Simulation summary

* PdTeSe (space group P3m1), Br substituting for Se, 1 in 9: PBE substitution energy 0.00 eV
* C2HfSi (space group P3m1), C-site As (next to 1 Si), 1 out of 16: LAK (remark: doubtful: it includes the strain energy of another functional's geometry) substitution energy 3.40 eV
* MgZn2O3 (space group Pmm2), La substituting for Mg, 1 in 8: PBEsol substitution energy -0.26 eV
* HfNbS6Sn (space group P3m1), Hf-site Zr, 1 out of 4: r²SCAN+D3(BJ) substitution energy 0.07 eV
* NbO6Sr2Ti (space group I4/m), Sr-site Sc, 1 out of 6: PET-MAD-S 1.6 (machine-learned potential) substitution energy 1.58 eV
* Al3As2P (space group Imm2), Al-site Cd (next to 2 As and 2 P), 1 out of 15: MACE-MPA-0 (machine-learned potential) substitution energy 1.24 eV
* Cd4MgSe6Zn (space group Pm), Se-site Te (site 2 of 6), 1 out of 12: MACE-MPA-0 (machine-learned potential) substitution energy 0.52 eV
* 3C-silicon carbide, Si-site In, 1 out of 16: r²SCAN+D3(BJ) (remark: doubtful: it includes the strain energy of another functional's geometry) substitution energy 4.32 eV
* rock salt aluminum nitride, Al-site Sr, 1 out of 27: PBEsol (remark: doubtful) substitution energy 7.43 eV
* Li4PdCdIn2 (space group R3m), Zn substituting for Cd, 1 in 4: PET-MAD-S 1.6 (machine-learned potential) substitution energy 0.05 eV
* Mo2SSe7W2 (space group Pm), Se-site P (site 5 of 7), 1 out of 14: SevenNet-l3i5+D3(BJ) (machine-learned potential) substitution energy 0.50 eV
* zinc blende gallium antimonide (space group F-43m), Ga-site Hg, 1 out of 16: PBEsol substitution energy 0.56 eV
* C2SiTa (space group P3m1), C-site P (next to 4 Ta), 1 out of 16: PBEsol substitution energy 0.33 eV
* Al2C2Hf3W (space group P3m1), C-site P (next to 3 Hf and 3 W), 1 out of 8: PBE (remark: doubtful: it includes the strain energy of another functional's geometry) substitution energy 0.95 eV
* tantalum(IV) sulfide, Ta-site Nb in a sheet, in-plane εxx = εyy = +4%, 1/12 substitution: PBE substitution energy -0.11 eV
* Ag2Li3Mg3 (space group Amm2), Li-site In (site 1 of 2), 1 out of 12: PBE (remark: doubtful: it includes the strain energy of another functional's geometry) substitution energy -0.15 eV
* AlCoO3 (space group R-3), Al-site In, 1 out of 8: r²SCAN (remark: doubtful: it includes the strain energy of another functional's geometry) substitution energy 5.01 eV
* Al3InGa2N6 (space group P1), Fe substituting for Al (site 2 of 3), 1 in 9: PBE substitution energy 3.72 eV
* Zr3CN (space group R3c), S substituting for C, 1 in 6: PBE substitution energy -1.13 eV
* AuHf2 (space group I4/mmm), Hf-site Zr, -0.75% biaxial strain in the (001) plane, 1/18 doping: PBEsol substitution energy 0.03 eV
* Nb2CP (space group P63/mmc), O substituting for C, 1 in 8: SevenNet-l3i5 (machine-learned potential) substitution energy -1.37 eV
* A15 Nb3Ge (space group Pm-3n), As substituting for Ge, 1 in 8: optB86b-vdW (remark: doubtful: it includes the strain energy of another functional's geometry) substitution energy -0.26 eV
* Zn3In2S6 (space group P3m1), Cu substituting for Zn (site 3 of 3), 1 in 9: vdW-DF-cx (remark: doubtful: it includes the strain energy of another functional's geometry) substitution energy 0.87 eV
* CuInSSe (space group P3m1), In-site Zr, 1 out of 9: PBE substitution energy -1.15 eV